DFT results

monoclinic zirconia, Pd dopant on a Zr site (Pd_Zr), μ_tot(q = +2) = 2 μB, μ_tot(q = +1) = 1 μB, q = +1 in a metastable atomic configuration
functional: r2SCAN
remark: the same atoms are lower as another defect; one charge would lose its carrier to a band; such energies were too low in their lab check
vertical emission energy for radiative electron capture at charge state +2: 3.71 eV

HfZrO4 (HZO) (Pc), Sc-vacancy pair (Sc_Hf–Va_O), polar orthorhombic phase, Hf and Zr in alternate (001) planes, charge 0, spin 1/2, on the O site with 2 Hf and 1 Zr at a mean 2.11 Å, about C1 symmetry, nucleus: Zr with 6 O at 2.02 to 2.22 Å, with the most spin
functional: HSE06
remark: the isotropic part is numerically unsure by about 3 MHz; the isotropic part lacks core polarization
⁹¹Zr principal hyperfine coupling constant of smallest magnitude: -58.9 MHz
zirconium-91 principal hyperfine coupling (intermediate in magnitude): -63.6 MHz
zirconium-91 principal hyperfine coupling (largest in magnitude): -93.9 MHz

otherwise H-covered diamond(111), reaction SiH3* → SiH3(g) (desorption of a radical) at a surface C atom, a neighbouring C bears H, 0.88 nm² cell
functional: HSE06-D3(BJ)//r2SCAN+rVV10
remark: not checked against measurements
desorption energy (E_des): 3.29 eV

two-layer H-WTe2 slab with parallel orientation and AbA-BcB stacking order, sites labeled bottom to top, uppercase for anions and lowercase for cations
functional: rev-vdW-DF2
remark: not checked against measurements
valence-band maximum (VBM) vs. vacuum above the slab: -4.908 eV
conduction band edge with respect to the vacuum level above the slab: -3.836 eV

the transition state of the gas-phase oxidative addition Rh(CH2CHCH2)(CO)2 + N2H4 → Rh(CH2CHCH2)(NH2)2(CO)2, singlet path
functional: ωB97X-D3(BJ)
remark: spin-contaminated
magnitude of the imaginary vibrational frequency: 800 1/cm
net charge of the first reactant fragment from Hirshfeld population analysis: 0.02 e
absolute net spin population of the first-reactant fragment: 0.39

TaN (tantalum nitride) (P-62m), Be diffusing by the vacancy mechanism, substituting for Ta, as a complex with a vacant Ta site
functional: r2SCAN
QTAIM charge of Be in the ground-state configuration: 1.74 e
Be magnetic moment in the lowest-energy configuration: 0 Bohr magnetons
ground-state relaxation volume: -4.2 Å^3
nearest beryllium-nitrogen separation in the lowest-energy state: 1.63 Å

the reaction CHCHCCHCH* + O* → CHCHCCHC* + OH* on Rh(100)
functional: r2SCAN+rVV10//rev-vdW-DF2
remark: not checked against measurements
reaction energy with each species adsorbed separately: 0.33 eV

the reaction SiH3Cl* → SiH2Cl* + H* on Ni/Si-terminated NiSi(111) precovered with 8.6 CO per nm², 1.16 nm² cell
functional: harmonic transition-state theory on optB88-vdW//rev-vdW-DF2
remark: the same calculation in rev-vdW-DF2 missed its lab check on clean surfaces' barriers; the surface itself rearranges; the layer rearranges into a higher form than its reference, and a lower one may exist
log10 of the reverse rate coefficient in s⁻¹ per surface site at 300 °C, for unit coverages of the reacting species: 1.2

initial complex of SnH3(CH3) with BH3 on the gas-phase ligand-exchange pathway to SnH4 + BH2CH3, singlet state
functional: r2SCAN-D4//ωB97X-D3(BJ)
remark: not checked against measurements
relative enthalpy at 298 K (vs. separated reactants): -78.1 kJ/mol

heterostructure of monolayer GaS on polar monolayer CuGaP2Se6, GaS on the polar layer's Cu-bearing face, √3×√3 on 1×1 cells twisted by 30°, polar layer strained to fit with its dipole pointing at the interface
functional: rev-vdW-DF2
remark: not checked against measurements
electrostatic potential offset of the upper vacuum from the lower vacuum: 0.239 V

amorphous In-Zn oxide (In:Zn = 1:2), O atom (bonded to 1 In and 3 Zn; 3.99 Å from the defect) at interstitial H (charge -1; as H on metal; nearest metals Zn at 1.6 Å, In at 1.9 Å, Zn at 2.1 Å, Zn at 2.6 Å and Zn at 3.2 Å)
functional: HSE06 on r2SCAN geometries
remark: such values missed their lab check; a learned potential made the glass; usually not the lowest form at this charge
¹⁷O quadrupole coupling C_Q (eQV_zz/h): -2.37 MHz

elementary step *HCHO → *HCO + *H on Ru(0001) in the presence of 1.9 adsorbed MeCp per nm², 1.59 nm² surface supercell
functional: harmonic transition-state theory on RPBE//rev-vdW-DF2
remark: an adsorbed state may be short-lived
log10 of the reverse rate coefficient in s⁻¹ per surface site at 300 °C, for unit coverages of the reacting species: 7.9

H2 adsorbed on the H-precovered Si-terminated C54-TiSi2(111) surface (17.6 H/nm²), 1.36 nm² surface supercell
functional: rev-vdW-DF2
remark: the surface itself rearranges; the layer has a lower arrangement that the search missed; the search may have missed a lower arrangement of the layer; may include a further rebuilding of the surface
net atoms-in-molecules (AIM) charge of the adsorbate: 0.00 e
adsorption-induced work function change: 0.00 eV
highest-frequency harmonic mode of the adsorbate: 4277 1/cm

reaction HfCp(NH)Cl3* → HfCpCl3* + NH* on Hf/N-terminated HfN(100)
functional: harmonic transition-state theory on RPBE//rev-vdW-DF2
200 °C forward rate constant, log10(k/s⁻¹): -11.6
300 °C forward rate constant, log10(k/s⁻¹): -7.4
400 °C forward rate constant, log10(k/s⁻¹): -4.5
log10 of the reverse rate coefficient in s⁻¹ per surface site at 300 °C, for unit coverages of the reacting species: 6.8

Si vacancy near the interface of HfO2/SiO2 on Si (110), 0.6 Å into the Si from interface 4, the lower (110) face of Si against SiO2, at a site bonded to 1 O + 3 Si
functional: HISS
remark: one site in one model; one charge is only metastable; the defect moves or rebonds away from this site; includes a wider rearrangement of the stack; not converged with the cell's size; the same calculation in HSE06 missed its lab check
thermodynamic transition level ε(+1/0) relative to the Si valence band maximum: -0.15 eV
thermodynamic transition level ε(0/-2) relative to the Si valence band maximum: 1.86 eV
thermodynamic transition level ε(-1/-2) relative to the Si valence band maximum: 1.55 eV

β-Si3N4(0001) with 6.0 OH and 6.0 NH per nm², C atom (in C6H18HfN3; bonded to 3 H and N; one of 6 alike) of the adsorbed product of the step O-H* + Hf(NMe2)4 → O-Hf(NMe2)3* + HNMe2, coverage 0.67 per nm²
functional: r2SCAN ΔSCF on r2SCAN+rVV10 geometries
remark: not checked against measurements; the surface is metastable, as it has a lower form; the product may have lower forms
core-level shift of C 1s, referenced to C bonded to 3 H and N in isolated Hf(NMe2)4, mean of 8 such atoms: 0.13 eV
initial-state C 1s binding energy shift vs. C bonded to 3 H and N in gas-phase Hf(NMe2)4, mean of 8 such atoms: 0.75 eV
C 1s CLS final-state contribution (ref. C bonded to 3 H and N, gaseous Hf(NMe2)4, mean over 8 such atoms): -0.62 eV

amorphous CaMgSi2O6, reaction Si-O + NH3 → Si-NH2 + H-O of one molecule with one Si-O bond, at one 1.7 Å bond picked for a low transition state, with the attacked Si bonded to 5 O, and the leaving O to 2 Si at an angle of 126° to the bond
functional: rev-vdW-DF2 on r2SCAN+rVV10 geometries
remark: barely checked against measurements; a learned potential made the glass; other bonds change too; probably about 0.2 eV too low, to judge by coupled cluster on molecules; the search is unsure in glasses with a metal
barrier height ΔE‡ relative to the infinitely separated molecule and glass: 1.15 eV

amorphous SiO2 with a surface OH density of 4.1 nm⁻², reaction O-H* + O-In(OH)2* → (O)2In(OH)* + H2O (condensation; following O-H* + InMe3 → O-InMe2* + CH4 and then O-InMe2* + H2O → O-InMe(OH)* + CH4 and then O-InMe(OH)* + H2O → O-In(OH)2* + CH4; the grafted In is bonded to one O and one OH of the surface), 1.45 nm² surface cell
functional: HSE06-D3(BJ)//r2SCAN+rVV10
remark: one patch of a glass that a learned potential made
computed band gap of the thin slab before the reaction step (surface states included): 6.13 eV
position of the slab's highest filled level on the vacuum scale prior to the reaction step: -8.59 eV
position of the initial slab's lowest empty electronic state relative to E_vac: -2.45 eV
computed thin-slab band gap including surface states at the transition state: 6.20 eV
computed thin-slab band gap including surface states after the reaction and removal of any gaseous product: 5.77 eV
E_HOMO − E_vac of the slab after the reaction step with any gaseous product removed: -8.78 eV

amorphous Ga-Zn oxide (Ga:Zn = 1:2), Zn atom (bonded to 4 O at 1.95 to 2.18 Å), defect-free, quenched sample 4
functional: r2SCAN with semicore states
remark: such values missed their lab check; a learned potential made the glass
C_Q(⁶⁷Zn): 20.4 MHz

monolayer of MoS2, then modified (S replaced by 2 O: 8.6 per nm²), recoil ejection of MoO from the surface, E_kick = 11.96 eV away from the surface along its normal, on MoO as a whole incl. bridging ligands, single run, 3 Mo-S, 3 Mo-O and 1 O-Mo anchoring bonds, Mo 3.35 Å below the topmost atom, 1.40 nm² cell, 0 K, fragment tracked as kicked atoms with attached ligands, dissociated ones removed
functional: r2SCAN molecular dynamics
M_frag (atomic spheres) at 13.24 fs: 0.00 Bohr magnetons
M_frag (atomic spheres) at 24.29 fs: 0.00 Bohr magnetons
M_frag (atomic spheres) at 39.13 fs: 1.41 Bohr magnetons
M_frag (atomic spheres) at 55.26 fs: 1.56 Bohr magnetons
M_frag (atomic spheres) at 71.91 fs: 1.60 Bohr magnetons
M_frag (atomic spheres) at 95.89 fs: 1.61 Bohr magnetons

flat-constrained layered hexagonal GaN with 4.17% As substitution on the anion sublattice, no applied stress or strain, modeled with a Ga48N46As2 cell
functional: HSE06 on r2SCAN+rVV10 geometries
remark: not checked against measurements
energy relative to the wurtzite-type (B4) structure: 514.6 meV per formula unit

regular As-As bond near the Al2O3/As-terminated GaAs(001) interface, 1.5 Å into the GaAs from interface 2, the lower As-terminated (001) face of GaAs against Al2O3, total charge 0, reaction: As-As + H2O → As-OH + H-As
functional: r2SCAN+rVV10
remark: one path at one site in one model; may include a change elsewhere in the stack; more than one step, with one saddle converged; not checked against measurements
energy barrier from the initial state to the transition state: 2.59 eV
backward barrier: 1.45 eV

aqueous reaction Si(NHSiH3)(NH2)2-NH2 + F⁻ + NH4⁺ (Si–N cleavage, silicon nitride cluster model), associative reaction path, 1 M etchant as a preformed complex, 3 added explicit waters
functional: ωB97M-V/SMD//B3LYP-D4
remark: this method missed its lab check
Gibbs free energy of the reactant complex relative to the separated reactants at 25 °C: 29.2 kJ/mol
Gibbs free energy of the first transition state (Si-F bond formation) relative to the separated reactants at 25 °C: 36.1 kJ/mol
ΔG of the adduct intermediate with respect to the separate reactants at 25 °C: -18.5 kJ/mol
Gibbs free energy change ΔG on going from the separated reactants to the second TS (Si–N scission) at 25 °C: 2.0 kJ/mol
G(product complex) − G(separated reactants) at 25 °C: -58.8 kJ/mol

Ru(EtCp)2 adsorbed on Ge(100)-(2×1), with one OH and one H on each dimer, and every OH on the same side of the row, adsorbed without dissociation, 0.78/nm²
functional: r2SCAN+rVV10
remark: not checked against measurements
adsorption energy (negative if bound): -0.86 eV